Computed values

monoclinic HfO2(001) after amination, with bridge-bonded NH2 at 3.8 nm⁻² and bridge-bonded OH at 3.8 nm⁻², surface Hf atom (bonded to 5 O and N, and to Br of the adsorbate; 1.2 Å below the adsorbate-free surface's top heavy atom) beside reacted HBr (split into Br (on Hf) and H (on O)), adsorbate coverage of 0.95 per nm² | r²SCAN on r²SCAN+rVV10 geometries (remark: the surface is metastable, as it has a lower form; other products may be lower) | ground-state QTAIM charge of Hf 2.58 e | q_Bader(Hf) with the core hole (hole charge included) 2.69 e